Relaxed structures from a DFT study of atomic H adsorbed on Si-terminated NbSi2(10-12) precovered with 11.7 H per nm²

They can include metastable forms and reference structures, such as a clean host or a free molecule. Learned potentials proposed many of the starting structures, and made any amorphous part.

A slab (H18Nb27Si60), relaxed in rev-vdW-DF2 with the first 45 atoms held:
105
Lattice="14.3393 0 0 -4.658 10.7008 0 0 0 22.5" pbc="T T F"
Si 10.837 1.617 6
Si 6.56 2.243 6.037
Si -0.275 5.184 6
Si 9.787 5.81 6.037
Si 2.952 8.751 6
Si -1.325 9.377 6.037
Si 13.782 0.504 6.487
Si 2.67 4.071 6.487
Si 5.897 7.638 6.487
Nb 8.364 0.541 6.881
Si 4.105 1.081 6.863
Nb 11.592 4.108 6.881
Si 7.332 4.648 6.863
Nb 0.479 7.674 6.881
Si 10.559 8.215 6.863
Nb 0.284 2.986 7.313
Nb 3.511 6.553 7.313
Nb 6.738 10.12 7.313
Nb 1.702 0.082 7.744
Nb 4.929 3.648 7.744
Nb 8.156 7.215 7.744
Si 9.119 3.031 7.763
Si -1.993 6.598 7.763
Si 1.234 10.165 7.763
Si 12.238 1.901 8.138
Si 1.126 5.468 8.138
Si 4.353 9.035 8.138
Si 6.803 2.023 8.588
Si 2.526 2.649 8.626
Si 10.03 5.59 8.588
Si 5.753 6.216 8.626
Si -1.082 9.157 8.588
Si 8.981 9.783 8.626
Si 9.748 0.911 9.076
Si -1.364 4.478 9.076
Si 1.863 8.045 9.076
Nb 4.331 0.947 9.47
Si 0.071 1.487 9.451
Nb 7.558 4.514 9.47
Si 3.298 5.054 9.451
Nb 10.785 8.081 9.47
Si 6.525 8.621 9.451
Nb 10.589 3.393 9.901
Nb -0.523 6.96 9.901
Nb 2.704 10.526 9.901
Nb 11.999 0.481 10.291
Si 5.079 3.44 10.333
Nb 0.887 4.048 10.291
Si 8.307 7.007 10.333
Nb 4.114 7.615 10.291
Si -2.805 10.574 10.332
Si 8.225 2.282 10.697
Si 11.452 5.849 10.697
Si 0.339 9.416 10.697
Si 2.696 2.429 11.234
Si 12.844 3.033 11.179
Si 5.923 5.996 11.234
Si 1.732 6.6 11.179
Si 9.15 9.563 11.234
Si 4.959 10.166 11.179
Si 5.741 1.302 11.652
Si 8.968 4.869 11.653
Si -2.144 8.435 11.653
Nb 0.266 1.33 12.082
Si 10.458 1.841 12.108
Nb 3.492 4.897 12.082
Si -0.655 5.408 12.109
Nb 6.72 8.464 12.083
Si 2.573 8.974 12.11
Nb 3.379 0.224 12.499
Nb 6.606 3.791 12.499
Nb 9.833 7.358 12.5
Nb 7.997 0.811 12.845
Nb 11.224 4.378 12.845
Nb 0.112 7.946 12.845
Si 12.134 0.186 12.899
Si 1.021 3.752 12.898
Si 4.249 7.319 12.898
Si 4.299 2.716 13.138
Si 7.526 6.283 13.139
Si -3.586 9.85 13.139
Si 8.932 3.14 13.501
Si -2.18 6.707 13.501
Si 1.047 10.275 13.501
H 0.396 0.507 13.835
Si 12.788 2.321 13.768
H 3.623 4.073 13.834
Si 1.674 5.887 13.769
H 6.851 7.64 13.835
Si 4.903 9.452 13.771
H 5.699 2.933 14.032
H 8.926 6.499 14.032
H -2.186 10.067 14.033
H 3.612 1.598 14.065
H 6.84 5.164 14.065
H 10.068 8.732 14.066
H 9.145 0.333 14.243
H 12.371 3.904 14.243
H 1.26 7.471 14.242
H 6.723 0.389 14.447
H 9.951 3.952 14.448
H -1.162 7.521 14.447
H 13.055 2.072 15.23
H 1.944 5.64 15.231
H 5.172 9.206 15.233

A slab (H18Nb27Si60), relaxed in rev-vdW-DF2 with the first 45 atoms held:
105
Lattice="14.3393 0 0 -4.658 10.7008 0 0 0 22.5" pbc="T T F"
Si 10.837 1.617 6
Si 6.56 2.243 6.037
Si -0.275 5.184 6
Si 9.787 5.81 6.037
Si 2.952 8.751 6
Si -1.325 9.377 6.037
Si 13.782 0.504 6.487
Si 2.67 4.071 6.487
Si 5.897 7.638 6.487
Nb 8.364 0.541 6.881
Si 4.105 1.081 6.863
Nb 11.592 4.108 6.881
Si 7.332 4.648 6.863
Nb 0.479 7.674 6.881
Si 10.559 8.215 6.863
Nb 0.284 2.986 7.313
Nb 3.511 6.553 7.313
Nb 6.738 10.12 7.313
Nb 1.702 0.082 7.744
Nb 4.929 3.648 7.744
Nb 8.156 7.215 7.744
Si 9.119 3.031 7.763
Si -1.993 6.598 7.763
Si 1.234 10.165 7.763
Si 12.238 1.901 8.138
Si 1.126 5.468 8.138
Si 4.353 9.035 8.138
Si 6.803 2.023 8.588
Si 2.526 2.649 8.626
Si 10.03 5.59 8.588
Si 5.753 6.216 8.626
Si -1.082 9.157 8.588
Si 8.981 9.783 8.626
Si 9.748 0.911 9.076
Si -1.364 4.478 9.076
Si 1.863 8.045 9.076
Nb 4.331 0.947 9.47
Si 0.071 1.487 9.451
Nb 7.558 4.514 9.47
Si 3.298 5.054 9.451
Nb 10.785 8.081 9.47
Si 6.525 8.621 9.451
Nb 10.589 3.393 9.901
Nb -0.523 6.96 9.901
Nb 2.704 10.526 9.901
Nb 11.997 0.481 10.296
Si 5.076 3.446 10.335
Nb 0.885 4.052 10.292
Si 8.308 7.005 10.332
Nb 4.112 7.615 10.294
Si -2.8 10.579 10.336
Si 8.228 2.278 10.703
Si 11.453 5.852 10.696
Si 0.334 9.408 10.696
Si 2.69 2.435 11.244
Si 12.845 3.036 11.18
Si 5.919 5.997 11.239
Si 1.733 6.597 11.171
Si 9.157 9.566 11.234
Si 4.956 10.16 11.188
Si 5.752 1.324 11.627
Si 8.969 4.867 11.654
Si -2.124 8.443 11.652
Nb 0.269 1.34 12.087
Si 10.454 1.839 12.114
Nb 3.495 4.899 12.078
Si -0.653 5.398 12.101
Nb 6.728 8.466 12.076
Si 2.555 8.986 12.062
Nb 3.391 0.237 12.511
Nb 6.611 3.792 12.5
Nb 9.837 7.361 12.499
Nb 11.224 4.379 12.842
Si 12.133 0.187 12.905
Nb 7.982 0.792 12.853
Si 1.042 3.778 12.922
Si 4.193 7.328 12.916
Nb 0.109 7.95 12.883
Si 4.301 2.721 13.138
Si 7.529 6.281 13.135
Si -3.581 9.858 13.134
Si 8.93 3.128 13.508
Si -2.176 6.698 13.487
Si 1.027 10.282 13.521
H 0.401 0.509 13.839
Si 12.788 2.323 13.773
H 3.614 4.057 13.834
Si 1.614 5.96 13.762
H 6.835 7.63 13.825
Si 4.94 9.43 13.785
H 5.705 2.931 14.028
H 8.927 6.504 14.032
H -2.164 10.06 14.023
H 3.622 1.596 14.067
H 6.846 5.163 14.067
H 10.08 8.734 14.063
H 12.372 3.909 14.243
H 9.105 0.274 14.262
H 9.952 3.949 14.445
H -1.122 7.454 14.447
H 1.035 8.796 14.37
H 6.706 0.351 14.481
H 13.042 2.07 15.236
H 1.946 5.782 15.226
H 5.231 9.196 15.244

A slab (H19Nb27Si60), relaxed in rev-vdW-DF2 with the first 45 atoms held:
106
Lattice="14.3393 0 0 -4.658 10.7008 0 0 0 22.5" pbc="T T F"
Si 10.837 1.617 6
Si 6.56 2.243 6.037
Si -0.275 5.184 6
Si 9.787 5.81 6.037
Si 2.952 8.751 6
Si -1.325 9.377 6.037
Si 13.782 0.504 6.487
Si 2.67 4.071 6.487
Si 5.897 7.638 6.487
Nb 8.364 0.541 6.881
Si 4.105 1.081 6.863
Nb 11.592 4.108 6.881
Si 7.332 4.648 6.863
Nb 0.479 7.674 6.881
Si 10.559 8.215 6.863
Nb 0.284 2.986 7.313
Nb 3.511 6.553 7.313
Nb 6.738 10.12 7.313
Nb 1.702 0.082 7.744
Nb 4.929 3.648 7.744
Nb 8.156 7.215 7.744
Si 9.119 3.031 7.763
Si -1.993 6.598 7.763
Si 1.234 10.165 7.763
Si 12.238 1.901 8.138
Si 1.126 5.468 8.138
Si 4.353 9.035 8.138
Si 6.803 2.023 8.588
Si 2.526 2.649 8.626
Si 10.03 5.59 8.588
Si 5.753 6.216 8.626
Si -1.082 9.157 8.588
Si 8.981 9.783 8.626
Si 9.748 0.911 9.076
Si -1.364 4.478 9.076
Si 1.863 8.045 9.076
Nb 4.331 0.947 9.47
Si 0.071 1.487 9.451
Nb 7.558 4.514 9.47
Si 3.298 5.054 9.451
Nb 10.785 8.081 9.47
Si 6.525 8.621 9.451
Nb 10.589 3.393 9.901
Nb -0.523 6.96 9.901
Nb 2.704 10.526 9.901
Nb 11.998 0.483 10.296
Si 5.087 3.443 10.326
Nb 0.889 4.055 10.305
Si 8.312 7.007 10.331
Nb 4.11 7.611 10.299
Si -2.799 10.577 10.332
Si 8.23 2.277 10.7
Si 11.449 5.849 10.696
Si 0.346 9.402 10.7
Si 2.695 2.429 11.224
Si 12.838 3.028 11.176
Si 5.933 6.001 11.227
Si 1.716 6.6 11.212
Si 9.157 9.566 11.231
Si 4.956 10.163 11.184
Si 5.762 1.33 11.608
Si 8.967 4.868 11.654
Si -2.112 8.436 11.655
Nb 0.266 1.339 12.086
Si 10.45 1.84 12.112
Nb 3.512 4.904 12.057
Si -0.678 5.403 12.07
Nb 6.726 8.467 12.079
Si 2.563 8.988 12.091
Nb 3.386 0.238 12.504
Nb 6.609 3.797 12.499
Nb 9.842 7.363 12.498
Nb 11.219 4.373 12.844
Si 12.131 0.189 12.903
Nb 7.984 0.799 12.854
Si 0.97 3.776 12.936
Si 4.231 7.339 12.907
Nb 0.121 7.949 12.95
Si 4.303 2.711 13.117
Si 7.53 6.286 13.138
Si -3.576 9.857 13.131
Si 8.924 3.134 13.509
Si -2.192 6.689 13.494
Si 1.022 10.342 13.498
H 0.401 0.503 13.836
Si 12.783 2.32 13.777
H 3.637 4.089 13.797
H 6.849 7.64 13.831
Si 4.937 9.455 13.783
Si 1.838 5.769 13.857
H 5.693 2.932 14.025
H 8.929 6.508 14.032
H -2.152 10.058 14.022
H 3.573 1.626 14.055
H 6.837 5.172 14.066
H 10.08 8.735 14.061
H 9.114 0.308 14.267
H 12.35 3.899 14.256
H 9.945 3.949 14.447
H 0.943 7.018 14.35
H -1.185 7.522 14.446
H 0.864 8.968 14.426
H 6.693 0.398 14.476
H 13.047 2.067 15.238
H 5.216 9.211 15.243
H 2.227 5.595 15.301

A slab (H19Nb27Si60), relaxed in rev-vdW-DF2 with the first 45 atoms held:
106
Lattice="14.3393 0 0 -4.658 10.7008 0 0 0 22.5" pbc="T T F"
Si 10.837 1.617 6
Si 6.56 2.243 6.037
Si -0.275 5.184 6
Si 9.787 5.81 6.037
Si 2.952 8.751 6
Si -1.325 9.377 6.037
Si 13.782 0.504 6.487
Si 2.67 4.071 6.487
Si 5.897 7.638 6.487
Nb 8.364 0.541 6.881
Si 4.105 1.081 6.863
Nb 11.592 4.108 6.881
Si 7.332 4.648 6.863
Nb 0.479 7.674 6.881
Si 10.559 8.215 6.863
Nb 0.284 2.986 7.313
Nb 3.511 6.553 7.313
Nb 6.738 10.12 7.313
Nb 1.702 0.082 7.744
Nb 4.929 3.648 7.744
Nb 8.156 7.215 7.744
Si 9.119 3.031 7.763
Si -1.993 6.598 7.763
Si 1.234 10.165 7.763
Si 12.238 1.901 8.138
Si 1.126 5.468 8.138
Si 4.353 9.035 8.138
Si 6.803 2.023 8.588
Si 2.526 2.649 8.626
Si 10.03 5.59 8.588
Si 5.753 6.216 8.626
Si -1.082 9.157 8.588
Si 8.981 9.783 8.626
Si 9.748 0.911 9.076
Si -1.364 4.478 9.076
Si 1.863 8.045 9.076
Nb 4.331 0.947 9.47
Si 0.071 1.487 9.451
Nb 7.558 4.514 9.47
Si 3.298 5.054 9.451
Nb 10.785 8.081 9.47
Si 6.525 8.621 9.451
Nb 10.589 3.393 9.901
Nb -0.523 6.96 9.901
Nb 2.704 10.526 9.901
Nb 12.002 0.477 10.31
Si 5.081 3.437 10.332
Nb 0.882 4.041 10.294
Si 8.307 7.004 10.338
Nb 4.11 7.617 10.294
Si -2.795 10.569 10.327
Si 8.213 2.277 10.692
Si 11.452 5.843 10.699
Si 0.338 9.412 10.696
Si 2.7 2.424 11.226
Si 12.84 3.034 11.18
Si 5.924 5.997 11.223
Si 1.729 6.592 11.176
Si 9.185 9.548 11.188
Si 4.962 10.174 11.194
Si -2.137 8.425 11.649
Si 5.734 1.3 11.654
Si 8.972 4.861 11.653
Nb 0.28 1.325 12.071
Si 10.386 1.854 12.079
Nb 3.483 4.888 12.087
Si -0.66 5.411 12.105
Nb 6.74 8.479 12.142
Si 2.559 8.975 12.095
Nb 3.374 0.22 12.501
Nb 6.602 3.794 12.504
Nb 9.832 7.352 12.503
Nb 7.984 0.805 12.846
Nb 0.117 7.941 12.848
Si 12.201 0.398 12.859
Si 1.016 3.756 12.896
Nb 11.224 4.376 12.856
Si 4.258 7.265 12.88
Si 4.294 2.71 13.14
Si 7.529 6.265 13.14
Si -3.583 9.837 13.126
Si 8.919 3.14 13.519
Si -2.183 6.706 13.509
H 7.566 9.622 13.548
Si 1.031 10.273 13.508
H 0.389 0.483 13.82
Si 12.934 2.447 13.821
H 3.614 4.064 13.837
Si 1.669 5.888 13.772
H 6.781 7.592 13.844
Si 4.747 9.396 13.763
H 5.693 2.933 14.035
H 8.905 6.509 14.05
H -2.193 10.055 14.033
H 3.595 1.597 14.065
H 6.821 5.154 14.064
H 10.055 8.722 14.054
H 9.144 0.345 14.232
H 1.277 7.483 14.242
H 12.349 3.959 14.299
H 6.713 0.372 14.455
H 9.943 3.95 14.456
H -1.159 7.51 14.455
H 1.919 5.629 15.236
H 5.048 9.164 15.222
H 13.249 2.176 15.267

A slab (H19Nb27Si60), relaxed in rev-vdW-DF2 with the first 45 atoms held:
106
Lattice="14.3393 0 0 -4.658 10.7008 0 0 0 22.5" pbc="T T F"
Si 10.837 1.617 6
Si 6.56 2.243 6.037
Si -0.275 5.184 6
Si 9.787 5.81 6.037
Si 2.952 8.751 6
Si -1.325 9.377 6.037
Si 13.782 0.504 6.487
Si 2.67 4.071 6.487
Si 5.897 7.638 6.487
Nb 8.364 0.541 6.881
Si 4.105 1.081 6.863
Nb 11.592 4.108 6.881
Si 7.332 4.648 6.863
Nb 0.479 7.674 6.881
Si 10.559 8.215 6.863
Nb 0.284 2.986 7.313
Nb 3.511 6.553 7.313
Nb 6.738 10.12 7.313
Nb 1.702 0.082 7.744
Nb 4.929 3.648 7.744
Nb 8.156 7.215 7.744
Si 9.119 3.031 7.763
Si -1.993 6.598 7.763
Si 1.234 10.165 7.763
Si 12.238 1.901 8.138
Si 1.126 5.468 8.138
Si 4.353 9.035 8.138
Si 6.803 2.023 8.588
Si 2.526 2.649 8.626
Si 10.03 5.59 8.588
Si 5.753 6.216 8.626
Si -1.082 9.157 8.588
Si 8.981 9.783 8.626
Si 9.748 0.911 9.076
Si -1.364 4.478 9.076
Si 1.863 8.045 9.076
Nb 4.331 0.947 9.47
Si 0.071 1.487 9.451
Nb 7.558 4.514 9.47
Si 3.298 5.054 9.451
Nb 10.785 8.081 9.47
Si 6.525 8.621 9.451
Nb 10.589 3.393 9.901
Nb -0.523 6.96 9.901
Nb 2.704 10.526 9.901
Nb 11.994 0.479 10.293
Si 5.096 3.443 10.327
Nb 0.894 4.044 10.307
Si 8.304 7.003 10.33
Nb 4.111 7.611 10.293
Si -2.812 10.573 10.34
Si 8.224 2.279 10.696
Si 11.45 5.846 10.695
Si 0.344 9.401 10.687
Si 2.775 2.454 11.147
Si 12.843 3.021 11.18
Si 5.922 6 11.235
Si 1.724 6.599 11.187
Si 9.145 9.548 11.212
Si 4.955 10.163 11.178
Si 5.746 1.286 11.642
Si 8.97 4.864 11.651
Si -2.143 8.441 11.657
Nb 0.29 1.326 12.122
Si 10.442 1.849 12.096
Nb 3.478 4.889 12.095
Si -0.687 5.431 12.094
Nb 6.718 8.467 12.086
Si 2.576 8.974 12.109
Nb 3.342 0.267 12.543
Nb 6.615 3.793 12.494
Nb 9.831 7.348 12.495
Nb 7.991 0.808 12.847
Nb 11.222 4.376 12.845
Si 12.109 0.207 12.904
Si 0.96 3.818 12.908
Si 4.249 7.314 12.9
Nb 0.102 7.957 12.854
H 1.934 1.504 13.108
Si 4.344 2.735 13.131
Si 7.525 6.284 13.139
Si -3.629 9.786 13.156
Si 8.932 3.135 13.508
Si -2.19 6.709 13.515
Si 1.045 10.266 13.505
H 0.244 0.376 13.83
Si 12.803 2.339 13.784
H 3.602 4.038 13.848
Si 1.692 5.912 13.797
H 6.848 7.631 13.84
Si 4.894 9.456 13.768
H 5.734 2.953 14.037
H 8.928 6.491 14.031
H 3.769 1.55 14.081
H 6.832 5.161 14.058
H 9.98 8.665 14.058
H -2.29 10.085 14.072
H 9.139 0.344 14.248
H 12.353 3.907 14.26
H 1.237 7.477 14.266
H 6.718 0.387 14.45
H 9.948 3.953 14.45
H -1.172 7.535 14.452
H 13.091 2.093 15.243
H 5.151 9.202 15.231
H 1.986 5.67 15.254

A slab (H19Nb27Si60), relaxed in rev-vdW-DF2 with the first 45 atoms held:
106
Lattice="14.3393 0 0 -4.658 10.7008 0 0 0 22.5" pbc="T T F"
Si 10.837 1.617 6
Si 6.56 2.243 6.037
Si -0.275 5.184 6
Si 9.787 5.81 6.037
Si 2.952 8.751 6
Si -1.325 9.377 6.037
Si 13.782 0.504 6.487
Si 2.67 4.071 6.487
Si 5.897 7.638 6.487
Nb 8.364 0.541 6.881
Si 4.105 1.081 6.863
Nb 11.592 4.108 6.881
Si 7.332 4.648 6.863
Nb 0.479 7.674 6.881
Si 10.559 8.215 6.863
Nb 0.284 2.986 7.313
Nb 3.511 6.553 7.313
Nb 6.738 10.12 7.313
Nb 1.702 0.082 7.744
Nb 4.929 3.648 7.744
Nb 8.156 7.215 7.744
Si 9.119 3.031 7.763
Si -1.993 6.598 7.763
Si 1.234 10.165 7.763
Si 12.238 1.901 8.138
Si 1.126 5.468 8.138
Si 4.353 9.035 8.138
Si 6.803 2.023 8.588
Si 2.526 2.649 8.626
Si 10.03 5.59 8.588
Si 5.753 6.216 8.626
Si -1.082 9.157 8.588
Si 8.981 9.783 8.626
Si 9.748 0.911 9.076
Si -1.364 4.478 9.076
Si 1.863 8.045 9.076
Nb 4.331 0.947 9.47
Si 0.071 1.487 9.451
Nb 7.558 4.514 9.47
Si 3.298 5.054 9.451
Nb 10.785 8.081 9.47
Si 6.525 8.621 9.451
Nb 10.589 3.393 9.901
Nb -0.523 6.96 9.901
Nb 2.704 10.526 9.901
Nb 11.994 0.479 10.293
Si 5.096 3.443 10.327
Nb 0.894 4.044 10.307
Si 8.304 7.003 10.33
Nb 4.111 7.611 10.293
Si -2.812 10.573 10.34
Si 8.224 2.279 10.696
Si 11.45 5.846 10.695
Si 0.344 9.401 10.687
Si 2.775 2.454 11.147
Si 12.843 3.021 11.18
Si 5.922 5.999 11.235
Si 1.724 6.599 11.187
Si 9.145 9.548 11.212
Si 4.955 10.163 11.178
Si 5.746 1.286 11.642
Si 8.969 4.864 11.651
Si -2.143 8.441 11.657
Nb 0.29 1.326 12.122
Si 10.442 1.849 12.096
Nb 3.478 4.889 12.095
Si -0.687 5.431 12.094
Nb 6.718 8.467 12.086
Si 2.575 8.974 12.109
Nb 3.342 0.267 12.543
Nb 6.615 3.793 12.494
Nb 9.831 7.348 12.495
Nb 7.991 0.808 12.847
Nb 11.222 4.376 12.845
Si 12.109 0.207 12.904
Si 0.96 3.818 12.908
Si 4.249 7.314 12.9
Nb 0.102 7.957 12.854
H 1.935 1.504 13.108
Si 4.344 2.735 13.131
Si 7.525 6.284 13.139
Si -3.629 9.786 13.156
Si 8.932 3.135 13.508
Si -2.19 6.709 13.515
Si 1.045 10.266 13.505
H 0.244 0.376 13.83
Si 12.802 2.339 13.784
H 3.602 4.038 13.848
Si 1.692 5.912 13.797
H 6.847 7.631 13.84
Si 4.894 9.456 13.768
H 5.734 2.953 14.037
H 8.928 6.491 14.031
H 3.769 1.55 14.081
H 6.832 5.161 14.058
H 9.98 8.664 14.058
H -2.29 10.085 14.072
H 9.138 0.344 14.248
H 12.353 3.907 14.26
H 1.237 7.477 14.266
H 6.718 0.387 14.45
H 9.948 3.953 14.45
H -1.172 7.535 14.452
H 13.09 2.093 15.243
H 5.152 9.202 15.231
H 1.985 5.67 15.254

A slab (H18Nb27Si60), relaxed in rev-vdW-DF2 with the first 45 atoms held:
105
Lattice="14.3393 0 0 -4.658 10.7008 0 0 0 22.5" pbc="T T F"
Si 10.837 1.617 6
Si 6.56 2.243 6.037
Si -0.275 5.184 6
Si 9.787 5.81 6.037
Si 2.952 8.751 6
Si -1.325 9.377 6.037
Si 13.782 0.504 6.487
Si 2.67 4.071 6.487
Si 5.897 7.638 6.487
Nb 8.364 0.541 6.881
Si 4.105 1.081 6.863
Nb 11.592 4.108 6.881
Si 7.332 4.648 6.863
Nb 0.479 7.674 6.881
Si 10.559 8.215 6.863
Nb 0.284 2.986 7.313
Nb 3.511 6.553 7.313
Nb 6.738 10.12 7.313
Nb 1.702 0.082 7.744
Nb 4.929 3.648 7.744
Nb 8.156 7.215 7.744
Si 9.119 3.031 7.763
Si -1.993 6.598 7.763
Si 1.234 10.165 7.763
Si 12.238 1.901 8.138
Si 1.126 5.468 8.138
Si 4.353 9.035 8.138
Si 6.803 2.023 8.588
Si 2.526 2.649 8.626
Si 10.03 5.59 8.588
Si 5.753 6.216 8.626
Si -1.082 9.157 8.588
Si 8.981 9.783 8.626
Si 9.748 0.911 9.076
Si -1.364 4.478 9.076
Si 1.863 8.045 9.076
Nb 4.331 0.947 9.47
Si 0.071 1.487 9.451
Nb 7.558 4.514 9.47
Si 3.298 5.054 9.451
Nb 10.785 8.081 9.47
Si 6.525 8.621 9.451
Nb 10.589 3.393 9.901
Nb -0.523 6.96 9.901
Nb 2.704 10.526 9.901
Nb 11.999 0.481 10.291
Si 5.079 3.439 10.333
Nb 0.886 4.048 10.292
Si 8.306 7.006 10.332
Nb 4.113 7.614 10.291
Si -2.806 10.573 10.332
Si 8.225 2.283 10.697
Si 11.452 5.849 10.697
Si 0.34 9.417 10.697
Si 2.695 2.427 11.234
Si 12.844 3.033 11.178
Si 5.922 5.994 11.233
Si 1.732 6.6 11.179
Si 9.149 9.561 11.234
Si 4.959 10.166 11.179
Si 5.741 1.301 11.653
Si 8.968 4.868 11.653
Si -2.144 8.435 11.653
Nb 0.264 1.329 12.082
Si 10.458 1.841 12.109
Nb 3.492 4.896 12.082
Si -0.654 5.407 12.108
Nb 6.718 8.463 12.082
Si 2.572 8.974 12.109
Nb 3.379 0.223 12.5
Nb 6.606 3.79 12.5
Nb 9.833 7.357 12.5
Nb 7.997 0.811 12.845
Nb 11.224 4.378 12.845
Nb 0.111 7.945 12.846
Si 12.134 0.181 12.898
Si 1.022 3.748 12.899
Si 4.25 7.316 12.898
Si 4.298 2.716 13.138
Si 7.525 6.283 13.138
Si -3.586 9.849 13.138
Si 8.933 3.139 13.503
Si -2.179 6.706 13.502
Si 1.048 10.273 13.503
H 0.393 0.501 13.835
Si 12.78 2.316 13.768
H 3.62 4.07 13.835
Si 1.668 5.884 13.767
H 6.847 7.636 13.835
Si 4.898 9.452 13.767
H 5.699 2.932 14.032
H 8.925 6.5 14.032
H -2.186 10.066 14.032
H 3.613 1.595 14.065
H 6.839 5.163 14.065
H 10.069 8.728 14.065
H 9.148 0.339 14.241
H 12.375 3.905 14.241
H 1.255 7.47 14.246
H 6.728 0.384 14.449
H 9.955 3.95 14.449
H -1.158 7.518 14.448
H 13.041 2.064 15.23
H 1.931 5.631 15.23
H 5.16 9.2 15.229
